TiGeN2O in Cc was studied in DFT-HSE06, where its ΔHf equals -1.25 eV atom⁻¹.

InGa2Al3As4BiSb in Cm was studied in DFT-PBEsol, where its shear modulus (VRH average) equals 30.84 GPa, its Hill-averaged Young's modulus equals 78.56 GPa, its highest Γ-point phonon frequency of the simulation cell equals 348.6 1/cm, its mixing energy relative to InGa2Al3As4Sb2 and InGa2Al3As4Bi2 in the Cm structure equals 1.744 meV/atom, its Poisson's ratio (Hill) equals 0.274 and its isotropic aggregate VP equals 4.386 km/s.

Within PET-MAD-S 1.6 (machine-learned potential), BaMgC4 in Cmmm is found to have a lowest Γ-point phonon frequency excluding acoustic modes (imaginary reported as negative) of -242.2 1/cm.

tetragonal lithium orthoniobate in I4/mmm (+1.5% equibiaxial strain in (110)) was studied in vdW-DF2, where its strain energy per atom equals 2.745 meV/atom and its mean biaxial stress (tension positive) equals 2.926 GPa.

Within DFT-r2SCAN, BaAu2O4 in I41/a (+1.2% uniaxial strain along [001]) is found to have a static k value of 10.2.

Within DFT-PBEsol, monoclinic Y3LuB4 in Cm (-0.8% equibiaxial strain in (001)) is found to have a density of states within about 0.2 eV of the Fermi energy of 0.636 states/eV per atom, a strain energy per atom of 1.450 meV/atom and a mean biaxial stress (tension positive) of -1.720 GPa.

cubic Mn8N in Fm-3m was studied in HISS, where its theoretical band-gap energy equals 0.00 eV.

LaRu2AsP in I4mm was studied in SevenNet-0 (machine-learned potential), where its ΔHf equals -0.96 eV atom⁻¹.

Within MS-PBEl, SrZn3Si in I4mm (remark: doubtful) is found to have a density of states within about 0.2 eV of the Fermi energy of 0.295 states/eV per atom.

SrMgO2 in P4/nmm was studied in DD-r²SCANH, where its theoretical band-gap energy equals 6.31 eV.

Within DFT-HSE06, orthorhombic ZrVC in Cmmm is found to have a theoretical band-gap energy of 0.00 eV.

Within MS0, hexagonal ScAuO2 in P6_3/mmc is found to have a ΔHf of -2.39 eV atom⁻¹.